Calculated properties

According to r²SCAN, Ca2SeS (No. 123) has an electrons per atom (filled shells, Se 4p) of 5.4, a band centre from the valence band top (filled shells, Se 4p) of -1.51 eV, an electrons per atom (filled shells, S 3p) of 5.4 and a band centre from the valence band top (filled shells, S 3p) of -1.44 eV.

At the r²SCAN level, SnInAu6 (No. 139) shows an electrons per atom (filled shells, Au 5d) of 9.7, a band centre from the Fermi level (filled shells, Au 5d) of -4.46 eV, an electrons per atom (filled shells, In 5s) of 1.4, a band centre from the Fermi level (filled shells, In 5s) of -5.70 eV, an electrons per atom (filled shells, In 5p) of 2.2 and a band centre from the Fermi level (filled shells, In 5p) of -4.21 eV.

At the r²SCAN level, V2CrSi (Ama2) shows an electrons per atom (filled shells, V 3d) of 4.0, a band centre from the Fermi level (filled shells, V 3d) of -1.66 eV, an electrons per atom (filled shells, Cr 3d) of 5.3, a band centre from the Fermi level (filled shells, Cr 3d) of -1.67 eV, an electrons per atom (filled shells, Si 3p) of 3.1 and a band centre from the Fermi level (filled shells, Si 3p) of -3.65 eV.

According to r²SCAN, Co3Se8 (No. 148) has an electrons per atom (filled shells, Co 3d) of 7.8, a band centre from the Fermi level (filled shells, Co 3d) of -2.13 eV, an electrons per atom (filled shells, Se 4p) of 4.2 and a band centre from the Fermi level (filled shells, Se 4p) of -4.12 eV.

At the r²SCAN level, PbCdC2O6 (No. 148) shows an electrons per atom (filled shells, Pb 6s) of 2.0, a band centre from the valence band top (filled shells, Pb 6s) of -5.29 eV, an electrons per atom (filled shells, Pb 6p) of 0.8, a band centre from the valence band top (filled shells, Pb 6p) of -4.15 eV, an electrons per atom (filled shells, Cd 4d) of 10 and a band centre from the valence band top (filled shells, Cd 4d) of -6.39 eV.

At the r²SCAN level, Mg6SiO8 (No. 225) shows an electrons per atom (filled shells, Si 3p) of 0.8, a band centre from the valence band top (filled shells, Si 3p) of -3.98 eV, an electrons per atom (filled shells, O 2p) of 5.4 and a band centre from the valence band top (filled shells, O 2p) of -1.91 eV.

At the r²SCAN+U level, BaV3B4O12 (No. 1) shows an electrons per atom (filled shells, Ba 5p) of 5.9, a band centre from the valence band top (filled shells, Ba 5p) of -11.47 eV, an electrons per atom (filled shells, V 3d) of 3.0, a band centre from the valence band top (filled shells, V 3d) of -2.89 eV, an electrons per atom (filled shells, B 2p) of 1.0 and a band centre from the valence band top (filled shells, B 2p) of -6.20 eV.

At the r²SCAN+rVV10 level, Tl3AsSe4 (No. 62) shows an electrons per atom (filled shells, Tl 6s) of 1.9, a band centre from the valence band top (filled shells, Tl 6s) of -4.44 eV, an electrons per atom (filled shells, Tl 6p) of 1.0, an electrons per atom (filled shells, As 4s) of 1.5, a band centre from the valence band top (filled shells, As 4s) of -12.48 eV and an electrons per atom (filled shells, As 4p) of 2.9.

According to r²SCAN+rVV10, Ta4AgS8 (No. 6) has an electrons per atom (filled shells, Ag 4d) of 9.8, a band centre from the Fermi level (filled shells, Ag 4d) of -4.06 eV, an electrons per atom (filled shells, Ta 5d) of 3.9, an electrons per atom (filled shells, S 3p) of 4.5 and a band centre from the Fermi level (filled shells, S 3p) of -3.63 eV.

At the r²SCAN+rVV10 level, ZrPuK2Te4 (No. 10) shows an electrons per atom (filled shells, K 3p) of 6.0, a band centre from the Fermi level (filled shells, K 3p) of -15.06 eV, an electrons per atom (filled shells, Pu 6d) of 2.1, an electrons per atom (filled shells, Pu 5f) of 5.5, a band centre from the Fermi level (filled shells, Pu 5f) of -0.97 eV and an electrons per atom (filled shells, Zr 4d) of 2.8.

According to r²SCAN, Ni12VSi3 (No. 123) has an electrons per atom (filled shells, V 3d) of 3.9, a band centre from the Fermi level (filled shells, V 3d) of -3.15 eV, an electrons per atom (filled shells, Ni 3d) of 8.9, a band centre from the Fermi level (filled shells, Ni 3d) of -2.42 eV, an electrons per atom (filled shells, Si 3p) of 3.0 and a band centre from the Fermi level (filled shells, Si 3p) of -5.28 eV.

At the r²SCAN level, Au8Mg2Ge (No. 71) shows an electrons per atom (filled shells, Au 5d) of 9.8, a band centre from the Fermi level (filled shells, Au 5d) of -4.71 eV, an electrons per atom (filled shells, Ge 4s) of 1.7, a band centre from the Fermi level (filled shells, Ge 4s) of -9.08 eV, an electrons per atom (filled shells, Ge 4p) of 3.1 and a band centre from the Fermi level (filled shells, Ge 4p) of -4.49 eV.

According to r²SCAN+U, MnSb3(PO4)6 (P1) has an electrons per atom (filled shells, P 3p) of 1.0, a band centre from the valence band top (filled shells, P 3p) of -6.45 eV, an electrons per atom (filled shells, O 2p) of 5.0 and a band centre from the valence band top (filled shells, O 2p) of -4.09 eV.

According to r²SCAN, Zr8ZnC4 (I4/m) has an electrons per atom (filled shells, Zr 4d) of 2.9, a band centre from the Fermi level (filled shells, Zr 4d) of -2.08 eV, an electrons per atom (filled shells, Zn 3d) of 10, a band centre from the Fermi level (filled shells, Zn 3d) of -6.68 eV, an electrons per atom (filled shells, C 2p) of 3.3 and a band centre from the Fermi level (filled shells, C 2p) of -3.10 eV.

At the r²SCAN+rVV10 level, Eu(SH)I (P63mc) shows an electrons per atom (filled shells, Eu 5d) of 1.2, an electrons per atom (filled shells, Eu 4f) of 7.0, a band centre from the valence band top (filled shells, Eu 4f) of -0.11 eV, an electrons per atom (filled shells, H 1s) of 0.5, a band centre from the valence band top (filled shells, H 1s) of -7.11 eV and an electrons per atom (filled shells, S 3p) of 4.6.

At the r²SCAN level, IrNi6Cr2 (No. 69) shows an electrons per atom (filled shells, Cr 3d) of 5.1, a band centre from the Fermi level (filled shells, Cr 3d) of -2.55 eV, an electrons per atom (filled shells, Ni 3d) of 8.8, a band centre from the Fermi level (filled shells, Ni 3d) of -2.09 eV, an electrons per atom (filled shells, Ir 5d) of 8.0 and a band centre from the Fermi level (filled shells, Ir 5d) of -4.03 eV.

According to r²SCAN+U+rVV10, CuH10As4O16 (No. 2) has an electrons per atom (filled shells, As 4p) of 1.2, a band centre from the valence band top (filled shells, As 4p) of -5.26 eV, an electrons per atom (filled shells, O 2p) of 5.0 and a band centre from the valence band top (filled shells, O 2p) of -2.96 eV.

At the r²SCAN+rVV10 level, InBrF2 (C2/m) shows an electrons per atom (filled shells, F 2p) of 5.6 and a band centre from the valence band top (filled shells, F 2p) of -3.14 eV.

According to r²SCAN, ZnAgMgY (No. 216) has an electrons per atom (filled shells, Y 4d) of 2.9, a band centre from the Fermi level (filled shells, Y 4d) of -1.70 eV, an electrons per atom (filled shells, Ag 4d) of 9.8, a band centre from the Fermi level (filled shells, Ag 4d) of -5.11 eV, an electrons per atom (filled shells, Zn 3d) of 10 and a band centre from the Fermi level (filled shells, Zn 3d) of -7.22 eV.

According to r²SCAN+rVV10, C8H4N4S2 (No. 14) has an electrons per atom (filled shells, C 2p) of 2.4, a band centre from the valence band top (filled shells, C 2p) of -6.05 eV, an electrons per atom (filled shells, H 1s) of 0.6, a band centre from the valence band top (filled shells, H 1s) of -6.52 eV, an electrons per atom (filled shells, N 2p) of 3.3 and a band centre from the valence band top (filled shells, N 2p) of -4.33 eV.

At the r²SCAN+U level, Co3VP4O16 (No. 6) shows an electrons per atom (filled shells, Co 3d) of 6.9, a band centre from the valence band top (filled shells, Co 3d) of -4.52 eV, an electrons per atom (filled shells, V 3d) of 2.9, a band centre from the valence band top (filled shells, V 3d) of -3.62 eV, an electrons per atom (filled shells, P 3p) of 1.0 and a band centre from the valence band top (filled shells, P 3p) of -6.13 eV.

According to r²SCAN, CoSc6Te2 (No. 189) has an electrons per atom (filled shells, Sc 3d) of 2.0, a band centre from the Fermi level (filled shells, Sc 3d) of -1.48 eV, an electrons per atom (filled shells, Co 3d) of 7.9, a band centre from the Fermi level (filled shells, Co 3d) of -2.04 eV, an electrons per atom (filled shells, Te 5s) of 1.7 and a band centre from the Fermi level (filled shells, Te 5s) of -12.86 eV.

At the r²SCAN level, GaMgCaBa (No. 216) shows an electrons per atom (filled shells, Ba 5p) of 6.0, a band centre from the Fermi level (filled shells, Ba 5p) of -13.63 eV, an electrons per atom (filled shells, Ga 4s) of 1.7, a band centre from the Fermi level (filled shells, Ga 4s) of -5.49 eV, an electrons per atom (filled shells, Ga 4p) of 3.4 and a band centre from the Fermi level (filled shells, Ga 4p) of -0.97 eV.

According to r²SCAN+U, BaCo2As2O8 (No. 148) has an electrons per atom (filled shells, Ba 5p) of 6.0, a band centre from the valence band top (filled shells, Ba 5p) of -11.31 eV, an electrons per atom (filled shells, Co 3d) of 7.2, a band centre from the valence band top (filled shells, Co 3d) of -2.60 eV, an electrons per atom (filled shells, As 4s) of 0.5 and a band centre from the valence band top (filled shells, As 4s) of -9.36 eV.

At the r²SCAN+rVV10 level, C7H4NO4Rh (P21/c) shows an electrons per atom (filled shells, N 2p) of 2.3, a band centre from the valence band top (filled shells, N 2p) of -6.93 eV, an electrons per atom (filled shells, H 1s) of 0.6, a band centre from the valence band top (filled shells, H 1s) of -6.82 eV, an electrons per atom (filled shells, Rh 4d) of 7.8 and a band centre from the valence band top (filled shells, Rh 4d) of -3.15 eV.

According to r²SCAN, Ir3RhY2Ge4 (No. 115) has an electrons per atom (filled shells, Ge 4s) of 1.3, a band centre from the Fermi level (filled shells, Ge 4s) of -9.62 eV, an electrons per atom (filled shells, Ge 4p) of 2.8 and a band centre from the Fermi level (filled shells, Ge 4p) of -4.10 eV.

At the r²SCAN level, Pt2GaGe (Pmmn) shows an electrons per atom (filled shells, Ge 4s) of 1.5, a band centre from the Fermi level (filled shells, Ge 4s) of -9.20 eV, an electrons per atom (filled shells, Ge 4p) of 2.6 and a band centre from the Fermi level (filled shells, Ge 4p) of -4.42 eV.

At the r²SCAN level, ZnPtPdMg (No. 216) shows an electrons per atom (filled shells, Pd 4d) of 9.6, a band centre from the Fermi level (filled shells, Pd 4d) of -3.29 eV, an electrons per atom (filled shells, Pt 5d) of 9.4, a band centre from the Fermi level (filled shells, Pt 5d) of -3.44 eV, an electrons per atom (filled shells, Zn 3d) of 10 and a band centre from the Fermi level (filled shells, Zn 3d) of -7.40 eV.

According to r²SCAN, In14Ru5Y16 (No. 10) has an electrons per atom (filled shells, In 5p) of 2.2 and a band centre from the Fermi level (filled shells, In 5p) of -2.12 eV.

According to r²SCAN, In3ZnSr3 (No. 12) has an electrons per atom (filled shells, Zn 3d) of 10, a band centre from the Fermi level (filled shells, Zn 3d) of -7.19 eV, an electrons per atom (filled shells, In 5s) of 1.5, a band centre from the Fermi level (filled shells, In 5s) of -5.23 eV, an electrons per atom (filled shells, In 5p) of 3.0 and a band centre from the Fermi level (filled shells, In 5p) of -1.40 eV.

At the r²SCAN level, Tl2Ag(CO3)2 (C2/m) shows an electrons per atom (filled shells, Tl 6s) of 1.9, a band centre from the valence band top (filled shells, Tl 6s) of -2.87 eV, an electrons per atom (filled shells, Tl 6p) of 0.6, a band centre from the valence band top (filled shells, Tl 6p) of -3.85 eV, an electrons per atom (filled shells, Ag 4d) of 9.5 and a band centre from the valence band top (filled shells, Ag 4d) of -3.38 eV.

At the r²SCAN level, Au2Ag6Sb (No. 71) shows an electrons per atom (filled shells, Ag 4d) of 9.9, a band centre from the Fermi level (filled shells, Ag 4d) of -4.77 eV, an electrons per atom (filled shells, Au 5d) of 9.8, a band centre from the Fermi level (filled shells, Au 5d) of -4.17 eV, an electrons per atom (filled shells, Sb 5s) of 1.8 and a band centre from the Fermi level (filled shells, Sb 5s) of -9.36 eV.